First-principles data

monoclinic UO<sub>2</sub>(H<sub>2</sub>AsO<sub>4</sub>)<sub>2</sub>·H<sub>2</sub>O [C2/c], positive charge carriers (holes) | r²SCAN + spin-orbit coupling (remark: The holes are so heavy that they may hop rather than move in bands, which the calculation assumes) | thermopower at 600 K for a doping level of 1e+18 cm⁻³: 740 μV K⁻¹ | thermopower at 600 K for a doping level of 1e+19 cm⁻³: 542 μV K⁻¹ | thermopower at 600 K for a doping level of 1e+20 cm⁻³: 343 μV K⁻¹ | thermopower at 600 K for a doping level of 1e+21 cm⁻³: 142 μV K⁻¹
orthorhombic ZrSe<sub>5</sub> [Cmcm], positive charge carriers (holes) | HSE06 + spin-orbit coupling | thermopower at 600 K for a doping level of 1e+18 cm⁻³: 16 μV K⁻¹ | thermopower at 600 K for a doping level of 1e+19 cm⁻³: 167 μV K⁻¹ | thermopower at 600 K for a doping level of 1e+20 cm⁻³: 89 μV K⁻¹